CsNpSiS4 (P-1) by r2SCAN+rVV10 => formation energy from the elements -1.57 eV atom⁻¹
La3YAl2 (Pmc21) by r²SCAN => formation energy from the elements -0.30 eV atom⁻¹